* 2H-AlN, Al vacancy defect, charge -3, atom: Al with 4 N at 1.78 to 1.92 Å, 3.1 Å from the defect: r²SCAN ΔSCF (remark: such values missed their lab check, which had only other elements) ΔE<sub>B</sub>(Al 2p) relative to the perfect crystal -1.76 eV, initial-state term of ΔE<sub>B</sub>(Al 2p) (defective minus perfect crystal) -1.76 eV, core-hole screening component of the aluminum 2p XPS chemical shift vs. the defect-free crystal 0.00 eV
* alpha-Al<sub>2</sub>O<sub>3</sub> (R-3c), defect pair of C incorporated on the O sublattice and interstitial H, charge +1, atom: Al with 5 O at 1.83 to 2.01 Å, 1 H at 1.89 Å and 1 C at 2.10 Å, 1.9 Å from the defect: HSE06 ΔSCF on r²SCAN geometries (remark: such values missed their lab check, which had only other elements) ΔE<sub>B</sub>(Al 2p) relative to the perfect crystal 0.14 eV
* bilayer of a-Al<sub>2</sub>O<sub>3</sub> on top of a-SiO<sub>2</sub>, Al atom (bonded to 4 O at 1.68 to 1.89 Å; 1.9 Å from the defect's centre; 0.9 Å into the amorphous Al2O3 from the interface) at an O vacancy (charge +2; 1.2 Å into the amorphous Al2O3 from the interface) in a stack: HSE06 ΔSCF (remark: atoms' shifts narrowly missed their lab check; one small model of the interface; includes a wider rearrangement of the stack; the frozen core made Al's shifts 12% off in test molecules) ΔBE(Al 2p) vs. the interior mean of defect-free amorphous Al<sub>2</sub>O<sub>3</sub> 2.25 eV
* bilayer of a-Al<sub>2</sub>O<sub>3</sub> on top of a-InGaZnO<sub>4</sub>, Al atom (bonded to 5 O at 1.80 to 1.96 Å; 0.1 Å into the amorphous Al2O3 from the interface) in a stack: PBEsol ΔSCF on HSE06 geometries (remark: atoms' shifts narrowly missed their lab check; one small model of the interface; the frozen core made Al's shifts 12% off in test molecules) Al 2p XPS peak shift towards higher binding energy from the average position inside the amorphous Al<sub>2</sub>O<sub>3</sub> 0.15 eV, initial-state (IS) term of the Al 2p core-level shift (CLS) with the mean line inside the amorphous Al<sub>2</sub>O<sub>3</sub> taken as zero 0.35 eV, ΔBE(Al 2p) from final-state screening (vs. a-Al<sub>2</sub>O<sub>3</sub> interior average) -0.20 eV